Simulation summary

Calculations on YAsS(010) surface (space group Pnma) (7.5 Å film) with SCAN+rVV10 yield an E_vac − E_VBM of 5.01 eV. With DFT (LDA), we obtain for AlInTe3(001) surface (space group P2_1/c) (11.1 Å film) an E_vac − E_VBM of 5.40 eV. With SOGGA, we obtain for a sheet of HMnCl3 (space group P-1) (2 layers) (remark: not the ground state) an E_vac − E_VBM of 5.91 eV. Calculations on Al2NP(11-20) surface (space group R3m) (5.2 Å film) with LAK yield an E_vac − E_VBM of 5.46 eV.